First-principles data

MnCo2Fe3 [P4/mmm] by WC -> total magnetic moment per atom 2.01 μ_B/atom
In7N2P3As2 [Cm], -0.5% biaxial strain in the (010) plane by DFT (PBEsol) -> average volume per atom 22.5 A^3/atom